At the r²SCAN+rVV10 level, tetragonal InAlSb$_2$ (#122) shows a mean linear thermal expansion (100 K) of 2.0 ppm/K, a mean linear thermal expansion (200 K) of 4.3 ppm/K, a mean linear thermal expansion (300 K) of 5.0 ppm/K, a mean linear thermal expansion (400 K) of 5.3 ppm/K, a mean linear thermal expansion (500 K) of 5.4 ppm/K and a mean linear thermal expansion (700 K) of 5.5 ppm/K.